Simulation summary

## rutile TiO2 with 3 Ge for Ti in 8 formula units, one quasi-random cell, stress-free
DFT-PBEsol results
remark: not checked against measurements
E − [0.625 E(rutile TiO2) + 0.375 E(rutile GeO2)]: 55.7 meV per formula unit